Computed values

compound & symmetry & system & theory & remark & result \\
\hline
SnInRh & Ima2 & - & PBEsol & - & average bond length from In to its 15 closest atoms 3.215 angstrom \\
Zn$_{2}$MgS$_{3}$ & Cmc2$_{1}$ & - & HISS+SOC & - & computed direct gap E$_{g}$,dir 4.247 eV \\
GaB2N2P & P3m1 & - & r2SCAN+D3(BJ) & - & DOS near E$_{F}$ (about ±0.4 eV) 0.091 states/eV per atom \\
ScTi3N4 & Cmmm & - & PBEsol & - & DOS near E$_{F}$ (about ±0.2 eV) 0.373 states/eV per atom; G$_{H}$ 193.0 GPa; isotropic Young's modulus in the Voigt–Reuss–Hill (VRH) scheme 470.1 GPa; Poisson's ratio (Voigt–Reuss–Hill average) 0.218; polycrystalline P-wave velocity 10.10 km/s; transverse elastic wave velocity in the polycrystal 6.064 km/s \\
AlBNP & P3m1 & external pressure of 5 GPa & HSE06 & - & computed energy gap 2.07 eV \\
Rb2Ca2SbBi & P4mm & +1.5% uniaxial strain along [100] & PBEsol & - & volume 41.0 Å³/atom \\
Au2BrI & P42cm & - & rVV10 & - & direction-averaged hole mass m$_{h}$ (harmonic mean) 0.586 m₀; G$_{H}$ 7.07 GPa; isotropic Young's modulus in the Voigt–Reuss–Hill (VRH) scheme 19.08 GPa; C$_{11}$ 28.61 GPa; C$_{12}$ 16.09 GPa \\
Ti2VC2Si & P3m1 & - & PBEsol & without LO-TO splitting & highest phonon wavenumber at q = 0 (without LO–TO splitting) 699 cm-1 \\
Al$_{3}$IrHf$_{3}$Si$_{2}$ & P$\bar{6}$2m & - & MACE-MPA-0 (machine-learned potential) & - & E$_{form}$ -0.78 eV per atom \\
CrPb$_{2}$SbO$_{6}$ & C2/m & - & PET-OMat-S (machine-learned potential) & without LO-TO splitting & highest phonon wavenumber at q = 0 (without LO–TO splitting) 711 cm-1 \\
PtTi$_{3}$ & P6$_{3}$/mmc & - & HSE06 & without LO-TO splitting & highest phonon wavenumber at q = 0 (without LO–TO splitting) 340 cm-1 \\
InSrB$_{2}$O$_{6}$ & R$\bar{3}$ & - & HSE06 & - & volume 12.5 Å³/atom \\
AlGaB$_{2}$P$_{4}$ & Amm2 & keeping the GaAlB$_{2}$As$_{4}$ lattice & SevenNet-l3i5 (machine-learned potential) & - & lowest optical-branch frequency at the BZ center (negative for an imaginary mode) 108.3 cm-1 \\
AlCu$_{2}$BSe$_{4}$ & I$\bar{4}$ & uniaxially strained by +3% along [001] & r2SCAN & - & computed direct gap E$_{g}$,dir 1.766 eV \\
SnAuHf$_{4}$N$_{2}$ & P$\bar{6}$m2 & - & r2SCAN & - & unit cell dimension a 3.258 angstrom; cell length c 14.12 angstrom; ρ 13.54 g/cm³; average nearest-neighbor distance 2.427 angstrom \\
HgMgTe$_{2}$ & Pmn2$_{1}$ & - & PBEsol & - & computed energy gap 0.56 eV \\